Simulation summary

As2 Ga1 In1 O1 Rb2 in No. 8; r²SCAN+D3(BJ) (remark: doubtful); directional harmonic mean hole mass ⟨1/m_h*⟩⁻¹ 0.409 mₑ
ordered Mg0.6Zn0.3Hg0.1S0.2Te0.8 in No. 8; hybrid DFT (HSE06); directional harmonic mean hole mass ⟨1/m_h*⟩⁻¹ 0.360 mₑ; Mg3Zn2STe4–Mg3Hg2STe4 mixing energy (R3m endmembers as reference) -2.951 meV atom⁻¹
Al5 Ga1 Se6 in No. 8; rVV10 (remark: doubtful: it relaxed to a cell whose proportions differ from the given one's by over 8%); directional harmonic mean hole mass ⟨1/m_h*⟩⁻¹ 0.315 mₑ; Hill shear modulus 16.79 GPa; VRH-averaged elastic modulus E 42.69 GPa; maximum zone-centre vibrational frequency of the computational cell 437.3 cm-1; GaSe–AlSe mixing energy (R-3m endmembers as reference) -5.184 meV atom⁻¹; Voigt-Reuss-Hill Poisson ratio ν_VRH 0.272
Ba2 H2 Se1 in No. 164; TPSS; directional harmonic mean hole mass ⟨1/m_h*⟩⁻¹ 0.702 mₑ
ScOCl (scandium oxide chloride) in No. 59, sheet, 2 monolayers; r²SCAN+rVV10 (remark: doubtful); directional harmonic mean hole mass ⟨1/m_h*⟩⁻¹ 0.733 mₑ
Mg2GeO4 (magnesium orthogermanate) in No. 164; DFT (LDA); directional harmonic mean hole mass ⟨1/m_h*⟩⁻¹ 8.171 mₑ
Al1 Na1 O6 Ta1 Ti1 in No. 146; N12; directional harmonic mean hole mass ⟨1/m_h*⟩⁻¹ 3.552 mₑ; highest spin moment of any atom 0.591 μB; NaAl2TaO6–NaTi2TaO6 mixing energy (R-3 endmembers as reference) 16.82 meV atom⁻¹
Cs2 Se4 Sn2 Sr1 in No. 12; DFT-PBEsol (remark: doubtful); directional harmonic mean hole mass ⟨1/m_h*⟩⁻¹ 0.540 mₑ
Ba4Si2SeS7 in P1; DFT-PBEsol (remark: doubtful); directional harmonic mean hole mass ⟨1/m_h*⟩⁻¹ 0.589 mₑ
Ac1 O1 P1 Zn1 in No. 129; mBEEF; directional harmonic mean hole mass ⟨1/m_h*⟩⁻¹ 0.447 mₑ
Ag1 Ga1 S1 Te1 in No. 9; DFT-PBEsol; directional harmonic mean hole mass ⟨1/m_h*⟩⁻¹ 0.168 mₑ; Hill shear modulus 19.58 GPa; VRH-averaged elastic modulus E 52.83 GPa; Voigt-Reuss-Hill Poisson ratio ν_VRH 0.349; longitudinal sound speed in the polycrystalline material 3.887 km s⁻¹
InGaAl4P6 in P1; TASK; directional harmonic mean hole mass ⟨1/m_h*⟩⁻¹ 0.352 mₑ
YGaI4 in C2/m; DFT (r2SCAN); directional harmonic mean hole mass ⟨1/m_h*⟩⁻¹ 0.514 mₑ
Ba2 Mg1 O6 Se1 in No. 225; DFT-PBEsol (remark: doubtful); directional harmonic mean hole mass ⟨1/m_h*⟩⁻¹ 1.322 mₑ
Ga1 In1 Se3 in No. 9; r²SCAN+D3(BJ)-ATM; directional harmonic mean hole mass ⟨1/m_h*⟩⁻¹ 0.375 mₑ
SnSi3Se8 in C2; DFT (r2SCAN) (remark: doubtful); directional harmonic mean hole mass ⟨1/m_h*⟩⁻¹ 0.661 mₑ
Bi2LaAlO6 in R3; DFT-PBEsol (remark: doubtful); directional harmonic mean hole mass ⟨1/m_h*⟩⁻¹ 2.327 mₑ
Bi3 Cd2 Sb1 Sr4 in No. 8; DFT (r2SCAN); directional harmonic mean hole mass ⟨1/m_h*⟩⁻¹ 0.142 mₑ; Sr2CdSb2–Sr2CdBi2 mixing energy (Cmc21 endmembers as reference) 0.877 meV atom⁻¹
As2 Sb1 Te6 Tl3 in No. 12; DFT (r2SCAN) (remark: doubtful); directional harmonic mean hole mass ⟨1/m_h*⟩⁻¹ 0.190 mₑ
P2WO8 in P-3m1; TASK (remark: doubtful); directional harmonic mean hole mass ⟨1/m_h*⟩⁻¹ 6.688 mₑ
Ag3 Ba4 Cu1 Sb4 Sr4 in No. 215; DFT (r2SCAN); directional harmonic mean hole mass ⟨1/m_h*⟩⁻¹ 0.143 mₑ; median optical excitation energy 0.956 eV; BaSrAgSb–BaSrCuSb mixing energy (F-43m endmembers as reference) 0.410 meV atom⁻¹
Tl2ZrBr6 in R-3; mTASK; directional harmonic mean hole mass ⟨1/m_h*⟩⁻¹ 1.764 mₑ
ordered Na0.5Li0.5O in No. 194; DFT (r2SCAN); directional harmonic mean hole mass ⟨1/m_h*⟩⁻¹ 1.591 mₑ
ordered NaCl0.8Br0.2 in No. 12; DFT-PBEsol (remark: doubtful); directional harmonic mean hole mass ⟨1/m_h*⟩⁻¹ 1.475 mₑ